Calculated properties

Formula; Symmetry; Functional; Remark; Mixing enthalpy with respect to Pm ZrTi2GeO8 and Pm ZrHf2GeO8 [meV per atom]
ZrHfTiGeO8; Pm, monoclinic; SCAN; doubtful: it includes the strain energy of another functional's geometry; 7.774